First-principles data

Ni₉GaSn₂ (P4/mmm, No. 123) / DFT (r2SCAN) / ω_p 1.84 eV / square root of the mean-square Fermi velocity 1.78 ×10⁵ m/s / product of resistivity and mean free path 30.6 ×10⁻¹⁶ Ω m² / minimum plasma frequency 1.41 eV / largest principal value of ω_p 2.02 eV / figure of merit ρλ along the optimal transport axis 25.0 ×10⁻¹⁶ Ω m²
La₂Pt₄InSi₃ (P-4m2, No. 115) / DFT (r2SCAN) / indium 5s occupation number per atom 1.1 / mean energy of the filled indium 5s states measured from the Fermi level -6.28 eV / indium 5p occupation number per atom 2.0 / mean energy of the filled indium 5p states measured from the Fermi level -3.64 eV / silicon 3p occupation number per atom 2.8 / mean energy of the filled silicon 3p states measured from the Fermi level -3.85 eV
Y₂Ir₃CuAl₄ (P-4m2, No. 115) / DFT (r2SCAN) / V/N 18 Å3/atom
La₃Pd₄Cu₄ (Immm, No. 71) / DFT (r2SCAN) / free-carrier plasma energy without interband screening 3.33 eV / minimum unscreened ħω_p over polarizations 2.66 eV / first (lowest) plasmon energy 9.66 eV / localised surface plasmon Q factor (−ε_1/ε_2) for 633 nm light 0.03 / total solar absorptance of an opaque surface 44 % / visible transmittance T_vis at a film thickness of 10 nm 29 %